First-principles data

formula; symmetry; case; functional; result
MnFeCoNi; No. 119; -; SevenNet-l3i5 (machine-learned potential); V/N 11.2 Å3/atom
ZrTeSe₄; No. 12; +1.5% equibiaxial strain in (100); evGW0@r2SCAN; theoretical minimum vertical band gap 1.029 eV